Computed values

An O atom (bonded to 3 Ga at 1.87 to 1.98 Å) in amorphous InGaZnO4 (sample 8, generated by quenching, no defect introduced) was studied in HSE06 on r2SCAN geometries (remark: such values missed their lab check; a learned potential made the glass), where its oxygen-17 quadrupolar coupling C_Q equals 3.31 MHz.